First-principles data

Crystal  Space group  Case  Functional  Result
W3RuN4  Fmm2  -  MS-PBEl  density of states within about 0.4 eV of the Fermi level 0.381 states/eV per atom
WSn2  Fddd  on the lattice of CrSn2  hybrid DFT (HSE06)  density of states within about 0.4 eV of the Fermi level 0.293 states/eV per atom
Ni2Si  Pnma  +2% uniaxial strain along [010]  r²SCAN+rVV10  density of states within about 0.4 eV of the Fermi level 0.406 states/eV per atom; energy relative to the unstrained cell 3.414 meV/atom; uniaxial stress, positive in tension 5.146 GPa
HfW4Se10  P-3m1  -  rev-vdW-DF2  density of states within about 0.4 eV of the Fermi level 0.450 states/eV per atom
MgVO3  R-3  spins ferromagnetic  DFT (LDA)  density of states within about 0.4 eV of the Fermi level 0.542 states/eV per atom; spin polarisation near the Fermi level 82.11 %; largest spin moment on one atom 0.925 μB
Pd8Sn3  C2/m  -  DFT (r2SCAN)  density of states within about 0.4 eV of the Fermi level 0.391 states/eV per atom; shear modulus (Hill average) 37.48 GPa; Young's modulus (Hill average) 104.2 GPa; Poisson's ratio (Hill average) 0.391; longitudinal speed of sound in a polycrystal 4.318 km/s; transverse speed of sound in a polycrystal 1.827 km/s
Hf2Sn3Te10  P-3m1  -2% biaxial strain in the (0001) plane  r²SCAN+D3(BJ)  density of states within about 0.4 eV of the Fermi level 0.302 states/eV per atom; energy relative to the unstrained cell 7.986 meV/atom; mean in-plane stress, positive in tension -2.077 GPa
ordered Ag2In0.5Ga0.5  Cmcm  -1.5% biaxial strain in the (100) plane  HSE12s  density of states within about 0.4 eV of the Fermi level 0.192 states/eV per atom; energy relative to the unstrained cell 4.373 meV/atom; mean in-plane stress, positive in tension -2.513 GPa
Pd9AuSn2  P-3m1  on the lattice of Ni9AuSn2  DFT (r2SCAN)  density of states within about 0.4 eV of the Fermi level 0.345 states/eV per atom
Ca3Ag2Sn2Sb4  P-3m1  -  hybrid DFT (HSE06)  density of states within about 0.4 eV of the Fermi level 0.105 states/eV per atom
ordered Ta2Se0.25S0.75  I4mm  at 3 GPa  DFT (LDA)  density of states within about 0.4 eV of the Fermi level 0.505 states/eV per atom
LaCoNb2O7Br  P4/mmm  -1.5% biaxial strain in the (001) plane  DFT-PBEsol  density of states within about 0.4 eV of the Fermi level 0.359 states/eV per atom; spin polarisation near the Fermi level -66.75 %; largest spin moment on one atom 2.393 μB; energy relative to the unstrained cell 4.197 meV/atom; mean in-plane stress, positive in tension -3.015 GPa